r2SCAN run on cubic calcium fluoride, Taᵢ center (remark: the spin is unsure; a lower state may be missing) finished: unpaired electrons (charge +5) = 0.0, unpaired electrons (charge +4) = 1, unpaired electrons (charge +3) = 2, unpaired electrons (charge +2) = 1, unpaired electrons (charge +1) = 0.0, unpaired electrons (charge 0) = 3
r2SCAN run on 3C-silicon carbide (F4̄3m, No. 216), Pdᵢ center (remark: the spin is unsure; a lower state may be missing) finished: unpaired electrons (charge +2) = 0.0, unpaired electrons (charge +1) = 1, unpaired electrons (charge 0) = 0.0, local moment on the Pd atom (charge +1, in its PAW sphere) = 0.14 μB
r2SCAN run on YAl₃N₄ (Cm, No. 8), Sn_Al center, an ordered alloy, on the 2a site with 4 N neighbours at a mean 1.96 Å finished: unpaired electrons (charge +1) = 0.0, unpaired electrons (charge 0) = 1, unpaired electrons (charge -1) = 0.0
r2SCAN run on cubic yttria, Pd_Y center, on the 8a site with 6 O neighbours at a mean 2.28 Å (remark: the spin is unsure) finished: unpaired electrons (charge +1) = 0.0, unpaired electrons (charge 0) = 1, unpaired electrons (charge -1) = 2, unpaired electrons (charge -2) = 1, unpaired electrons (charge -3) = 0.0, local moment on the Pd atom (charge 0, in its PAW sphere) = 0.63 μB
r2SCAN+rVV10 run on cadmoselite (cadmium selenide), Ge_Se center (remark: the spin is unsure) finished: unpaired electrons (charge +4) = 0.0, unpaired electrons (charge +2) = 0.0, unpaired electrons (charge 0) = 2, unpaired electrons (charge -1) = 1, local moment on the Ge atom (charge 0, in its PAW sphere) = 0.50 μB
r2SCAN run on HZO (Cmmm, No. 65), Wᵢ center (remark: the spin is unsure; a lower state may be missing) finished: unpaired electrons (charge +6) = 0.0, unpaired electrons (charge +5) = 1, unpaired electrons (charge +2) = 2, unpaired electrons (charge +1) = 1, unpaired electrons (charge 0) = 0.0, unpaired electrons (charge -2) = 0.0
r2SCAN run on wurtzite indium(III) nitride (P6₃mc, No. 186), Ru_In center (remark: the spin is unsure) finished: unpaired electrons (charge +3) = 2, unpaired electrons (charge +2) = 1, local moment on the Ru atom (charge +3, in its PAW sphere) = 1.05 μB, local moment on the Ru atom (charge +2, in its PAW sphere) = 0.59 μB
r2SCAN run on diamond cubic silicon, substitutional vanadium finished: unpaired electrons (charge -1) = 2, local moment on the V atom (charge -1, in its PAW sphere) = 1.85 μB
r2SCAN run on CuAu-ordered GaAlAs2 (P-4m2), Fe on Ga's site, an ordered alloy finished: unpaired electrons (charge 0) = 5, unpaired electrons (charge -1) = 4, local moment on the Fe atom (charge 0, in its PAW sphere) = 3.59 μB, local moment on the Fe atom (charge -1, in its PAW sphere) = 3.29 μB
r2SCAN run on rhombohedral yttrium oxyfluoride (R3̄m, No. 166), W_Y center (remark: the spin is unsure) finished: unpaired electrons (charge -4) = 1, local moment on the W atom (charge +2, in its PAW sphere) = 0.84 μB, local moment on the W atom (charge +1, in its PAW sphere) = 1.71 μB, local moment on the W atom (charge -1, in its PAW sphere) = 1.58 μB, local moment on the W atom (charge -2, in its PAW sphere) = 2.34 μB, local moment on the W atom (charge -4, in its PAW sphere) = 0.97 μB
r2SCAN run on monoclinic hafnia (P2₁/c, No. 14), Mo_Hf center (remark: the spin is unsure) finished: unpaired electrons (charge +2) = 0.0, unpaired electrons (charge +1) = 1, unpaired electrons (charge 0) = 2, unpaired electrons (charge -1) = 3, unpaired electrons (charge -4) = 0.0, local moment on the Mo atom (charge +1, in its PAW sphere) = 0.87 μB
r2SCAN run on PZT 50/50 (R3m, No. 160), Sb_Ti center finished: unpaired electrons (charge +1) = 0.0, unpaired electrons (charge 0) = 1
r2SCAN run on zinc-blende ZnSe (F-43m), Ga on Zn's site finished: unpaired electrons (charge +1) = 0.0, unpaired electrons (charge 0) = 1
r2SCAN+rVV10 run on 3R-molybdenum disulphide, Mgᵢ center (remark: a lower state may be missing) finished: unpaired electrons (charge +2) = 0.0, unpaired electrons (charge +1) = 1, local moment on the Mg atom (charge +1, in its PAW sphere) = 0.02 μB
r2SCAN run on ferroelectric LiTaO3 (R3c), interstitial Cl (remark: a lower state may be missing; the spin is unsure; the guest may have taken a host atom's site) finished: unpaired electrons (charge +3) = 0.0, unpaired electrons (charge +2) = 1, unpaired electrons (charge +1) = 0.0, local moment on the Cl atom (charge +2, in its PAW sphere) = 0.38 μB
r2SCAN run on α-silicon nitride, Zn_Si center, on the 6c site with 4 N neighbours at a mean 1.73 Å (remark: the spin is unsure) finished: unpaired electrons (charge 0) = 2, unpaired electrons (charge -1) = 1, unpaired electrons (charge -2) = 0.0, local moment on the Zn atom (charge 0, in its PAW sphere) = 0.07 μB
r2SCAN run on rhombohedral aluminium fluoride, As_F center finished: unpaired electrons (charge -2) = 0.0, local moment on the As atom (charge +3, in its PAW sphere) = 0.43 μB, local moment on the As atom (charge +1, in its PAW sphere) = 0.40 μB, local moment on the As atom (charge -1, in its PAW sphere) = 0.41 μB
r2SCAN+rVV10 run on AlSb (F-43m), interstitial Ni (remark: a lower state may be missing) finished: unpaired electrons (charge +1) = 1, unpaired electrons (charge 0) = 0.0, unpaired electrons (charge -2) = 0.0, local moment on the Ni atom (charge +1, in its PAW sphere) = 0.43 μB
r2SCAN run on ferroelectric orthorhombic zirconium dioxide, F_O center, on the 4a site with 3 Zr + 1 O neighbours at a mean 2.23 Å finished: unpaired electrons (charge +1) = 0.0, unpaired electrons (charge 0) = 1
r2SCAN run on diamond-cubic germanium, Znᵢ center (remark: the spin is unsure; a lower state may be missing) finished: unpaired electrons (charge +2) = 0.0, unpaired electrons (charge +1) = 1, unpaired electrons (charge 0) = 0.0, local moment on the Zn atom (charge +1, in its PAW sphere) = 0.18 μB
r2SCAN+rVV10 run on 2H-WS2 (P63/mmc), Rh on W's site (remark: the spin is unsure; a lower state may be missing) finished: unpaired electrons (charge -2) = 1, local moment on the Rh atom (charge -2, in its PAW sphere) = 0.16 μB
r2SCAN run on InAl7N8 (Cm), Bi on Al's site, an ordered alloy, on the 2a site with 4 N neighbours at a mean 1.91 Å finished: unpaired electrons (charge +2) = 0.0, unpaired electrons (charge +1) = 1, unpaired electrons (charge 0) = 0.0, unpaired electrons (charge -1) = 1, local moment on the Bi atom (charge +1, in its PAW sphere) = 0.05 μB, local moment on the Bi atom (charge -1, in its PAW sphere) = 0.34 μB
r2SCAN run on wurtzite gallium(III) nitride (P6₃mc, No. 186), Oᵢ center (remark: the spin is unsure; a lower state may be missing) finished: unpaired electrons (charge +1) = 1, unpaired electrons (charge 0) = 0.0, unpaired electrons (charge -2) = 0.0, local moment on the O atom (charge +1, in its PAW sphere) = 0.11 μB
r2SCAN run on zinc-blende aluminium phosphide (F4̄3m, No. 216), Cr_Al center finished: unpaired electrons (charge +1) = 2, unpaired electrons (charge 0) = 3, unpaired electrons (charge -1) = 4, local moment on the Cr atom (charge +1, in its PAW sphere) = 2.31 μB, local moment on the Cr atom (charge 0, in its PAW sphere) = 2.78 μB, local moment on the Cr atom (charge -1, in its PAW sphere) = 3.17 μB
r2SCAN run on GeSi₃ (P4̄m2, No. 115), Pd_Ge center, an ordered alloy (remark: the spin is unsure) finished: unpaired electrons (charge +1) = 1, unpaired electrons (charge 0) = 0.0, unpaired electrons (charge -1) = 1, local moment on the Pd atom (charge +1, in its PAW sphere) = 0.16 μB, local moment on the Pd atom (charge -1, in its PAW sphere) = 0.17 μB
r2SCAN+rVV10 run on α-SnO (P4/nmm), Zr on Sn's site (remark: the spin is unsure) finished: unpaired electrons (charge +1) = 1, local moment on the Zr atom (charge +1, in its PAW sphere) = 0.32 μB
r2SCAN run on rutile titania, Liᵢ center (remark: a lower state may be missing) finished: unpaired electrons (charge +1) = 0.0, unpaired electrons (charge 0) = 1
r2SCAN run on carbon (Fd-3m), substitutional Mn impurity finished: unpaired electrons (charge +1) = 2, unpaired electrons (charge 0) = 1, unpaired electrons (charge -1) = 0.0, local moment on the Mn atom (charge +1, in its PAW sphere) = 2.02 μB, local moment on the Mn atom (charge 0, in its PAW sphere) = 1.01 μB
r2SCAN run on zinc-blende GaAs (F-43m), Cu on Ga's site (remark: the spin is unsure) finished: unpaired electrons (charge -1) = 1, unpaired electrons (charge -2) = 0.0, local moment on the Cu atom (charge -1, in its PAW sphere) = 0.17 μB
r2SCAN run on cubic SrTiO3 (Pm-3m), Si on Ti's site finished: unpaired electrons (charge +2) = 0.0, unpaired electrons (charge +1) = 1, unpaired electrons (charge 0) = 0.0
r2SCAN+rVV10 run on alpha-germanium monoselenide, Sb_Se center finished: unpaired electrons (charge +1) = 0.0, unpaired electrons (charge 0) = 1, unpaired electrons (charge -1) = 0.0, local moment on the Sb atom (charge 0, in its PAW sphere) = 0.15 μB
r2SCAN run on ScAl₇N₈ (Cm, No. 8), Zr_Al center, an ordered alloy, on the 2a site with 4 N neighbours at a mean 1.91 Å (remark: the spin is unsure) finished: unpaired electrons (charge +1) = 0.0, unpaired electrons (charge 0) = 1, local moment on the Zr atom (charge 0, in its PAW sphere) = 0.26 μB